[DFT (PBEsol)] In₆Se₅S, atomically thin sheet: a-axis length = 6.856 Å, b-axis length = 11.88 Å, mean nearest-neighbour distance = 2.597 Å, distance between the outermost atomic planes = 5.371 Å, average distance between S and its 3 nearest neighbours = 2.526 Å
[DFT (r2SCAN)] WMoSe4 (P-6m2), neutral W-on-Se antisite (next to 3 Mo), 24-atom cell: net spin magnetization integrated over the cell = 2 μ_B, maximum local spin moment = 0.982 μ_B